Calculated properties

crystal  symmetry  theory  V/N [Å3/atom]
In2Se5  No. 9  r²SCAN+rVV10  27.7
Hf3IrN  Cmcm  r2SCAN meta-GGA  16.3